Calculated properties

## tetragonal HfZr4C4N in #139
DFT (r2SCAN) results
electronic density of states near the Fermi level (within about 0.2 eV): 0.148 states/eV per atom

## cubic boron nitride, point defect Sb(B), 1 in every 27 substituted
DD-RSH-CAM results
calculated largest eigenvalue gap in the neighborhood of the Fermi level: 4.872 eV
expt.: undoped BN (zincblende, F-43m): band gap 6.4 eV (300 K)

## Ni3InAl2, (110)-oriented slab, roughly 8 angstroms thick, using the ordered phase's crystallographic axes, outermost aluminum atoms replaced by silicon
DFT (r2SCAN) results
calculated band gap: 0.00 eV

## monoclinic Mg2Zn3CdSe4Te2 in #8
DFT (r2SCAN) results
crystal density: 4.793 g/cm^3
average nearest-neighbor distance ⟨dNN⟩: 2.536 Å
cell length a: 22.01 Å
lattice parameter b: 4.216 Å
length of lattice vector c: 6.930 Å
lattice angle β of the conventional cell: 90.30 °

## (100)-oriented monoclinic Pt7Sn3 surface in #12, 7.6 Å thick
hybrid DFT (HSE06) results
E_vac − EF: 4.64 eV

## tetragonal Ta3Mo2 in #139, vanadium replacing molybdenum, 1 in every 10 substituted
PET-OMat-S (machine-learned potential) results
ΔE_sub: 0.48 eV

## trigonal Pb4Sn2SeTe5 in #156
DFT (r2SCAN) results
cell length a: 4.536 Å
length of lattice vector c: 22.46 Å

## hexagonal U3FePt2Ga3 in #174
PBEsol+SOC results
remark: doubtful
electronic density of states near the Fermi level (within about 0.4 eV): 1.552 states/eV per atom
largest local magnetic moment (spin contribution): 1.368 μB
maximum absolute local orbital moment: 1.391 μB
formation energy referenced to the P-62m phases of UPtGa and UFeGa: -15.82 meV per atom

## orthorhombic In4PAsSb2 in #38
hybrid DFT (HSE06) results
calculated band gap: 0.00 eV

## (110)-oriented tetragonal Sc5Co4Ga surface in #123, 6.6 Å thick
HSEsol results
net magnetization: 0.29 μ_B/atom

## CaPtP in P-6m2, (11-20) surface, 4.0 Å film
vdW-DF results
E_vac − EF: 3.67 eV

## Hf3S4Se2, freestanding sheet
DFT (PBEsol) results
CBM depth below vacuum: 5.10 eV

## tetragonal ScSiGeTaO8 in #119
SevenNet-0+D3(BJ) (machine-learned potential) results
Voigt–Reuss–Hill shear modulus: 87.12 GPa
E_Hill: 230.3 GPa
C11: 367.9 GPa
C12: 106.1 GPa
C13: 143.4 GPa
C33: 425.3 GPa

## monoclinic Fe10SnSi in #12
PBEsol+DMFT results
largest local d moment surviving at long times in the paramagnet: 2.183 μB
maximum instantaneous local moment of a d shell: 2.521 μB

## tetragonal V4CrMn in #123, neutral point defect Mn(V) (next to 1 Cr, 4 Mn and 9 V), 24-atom host supercell
hybrid DFT (HSE06) results
electronic density of states near the Fermi level (within about 0.4 eV): 0.601 states/eV per atom

## ZrV2Ru3 in P4/mmm, (110) surface, 8.4 Å film
rev-vdW-DF2 results
electronic density of states near the Fermi level (within about 0.2 eV): 1.209 states/eV per atom

## cubic hafnium disulphide in #227
DFT (PBEsol) results
ΔEf: -1.60 eV/atom

## (010)-oriented orthorhombic MgZnSe2 surface in #26, 21.3 Å thick
hybrid DFT (HSE06) results
calculated minimum vertical band gap: 2.984 eV

## monoclinic V4CrRh in #10
OFR2 results
electronic density of states near the Fermi level (within about 0.4 eV): 0.735 states/eV per atom

## monoclinic Cu4Li3 in #12
PET-MAD-S 1.6 (machine-learned potential) results
average volume per atom: 12.1 Å^3/atom

## germanium(II) oxide, point defect Al(Ge) in a sheet, with 25% aluminum
LAK results
remark: doubtful
E_vac − E_VBM: 4.27 eV

## trigonal Nb2MoAl3N6 in #156
optPBE-vdW results
electronic density of states near the Fermi level (within about 0.4 eV): 0.498 states/eV per atom

## CoNi3Al2 in P4mm, Zn substituting for Al (next to 4 Co and 4 Ni), 1 in 8
DFT (PBEsol) results
cell length a: 2.785 Å
length of lattice vector c: 8.677 Å
average distance from the dopant site to its 8 nearest neighbors: 2.464 Å
relative variation of the volume per atom: 0.316 %

## (10-10)-oriented trigonal Cs3F2Cl surface in #164, 11.4 Å thick
DFT (PBEsol) results
CBM depth below vacuum: 1.27 eV